Calculations on Zn at the fcc Ir Σ7 (321)[-111] symmetric tilt GB (Ir substitutional site, 2.5 Å off the boundary plane, 1 solute/0.83 nm²) with DFT-r2SCAN (remark: this method missed its lab check) yield a segregation energy from a substitutional site in bulk Ir (negative if bound) of -0.03 eV.